Simulation summary

| compound | case | functional | remark | result |
|---|---|---|---|---|
| hydroxylated α-cristobalite SiO2(101) (single silanols, 4.9 OH/nm²) | reaction O-BH2* + H2O → O-BH(OH)* + H2 (co-reactant's ligand exchange; following O-H* + BH3 → O-BH2* + H2; the grafted B is bonded to one O of the surface), cell area 1.63 nm² | transition-state theory on HSE06-D3(BJ)//r2SCAN+rVV10 with a ωB97M-V cluster correction | r2SCAN+rVV10 missed its lab check on barriers | log_10 k(300 °C) for barrier crossing by the adsorbed reactant (k in s⁻¹) 4.4; log_10 k(400 °C) for barrier crossing by the adsorbed reactant (k in s⁻¹) 5.6 |
| bare Au(111) | reaction WF6 → WF5* + F* (dissociative adsorption), 1.16 nm² cell | transition-state theory on r2SCAN+rVV10 | this method missed its lab check on barriers | base-10 logarithm of the rate constant (s⁻¹) at 300 °C, with the adsorbed state as the initial state -5.1; base-10 logarithm of the rate constant (s⁻¹) at 400 °C, with the adsorbed state as the initial state -2.5 |
| β-Si3N4(0001) with respective NH2 and NH surface densities of 6.0 and 6.0 nm⁻² | reaction Al-N-H* + BCl3 → Al-N-BCl2* + HCl (next cycle's ligand exchange; following N-H* + AlMe3 → N-AlMe2* + CH4 and then N-AlMe2* + NH3 → N-AlMe(NH2)* + CH4 and then N-AlMe(NH2)* + NH3 → N-Al(NH2)2* + CH4; the grafted Al is bonded to one N and two NH2 of the surface), cell area 1.50 nm² | transition-state theory on HSE06-D3(BJ)//r2SCAN+rVV10 | r2SCAN+rVV10 missed its lab check on barriers; the products lie above the transition state | log_10 k(100 °C) for barrier crossing by the adsorbed reactant (k in s⁻¹) 2.3; log_10 k(200 °C) for barrier crossing by the adsorbed reactant (k in s⁻¹) 4.5; log_10 k(300 °C) for barrier crossing by the adsorbed reactant (k in s⁻¹) 6.0; log_10 k(400 °C) for barrier crossing by the adsorbed reactant (k in s⁻¹) 7.0 |
| bare Ta(110) facet | reaction F* + BF2* → BF3 (ligand's removal by a reducing agent's fragment; following BF3 → BF2* + F*; the grafted B is bonded to three Ta of the surface), 1.23 nm² supercell | transition-state theory on r2SCAN+rVV10 | not checked against measurements; the products lie above the transition state | decadic logarithm of the kinetic constant for passing over the barrier, k in s⁻¹, at 100 °C 1.4; decadic logarithm of the kinetic constant for passing over the barrier, k in s⁻¹, at 200 °C 3.7; decadic logarithm of the kinetic constant for passing over the barrier, k in s⁻¹, at 300 °C 5.1; decadic logarithm of the kinetic constant for passing over the barrier, k in s⁻¹, at 400 °C 6.2 |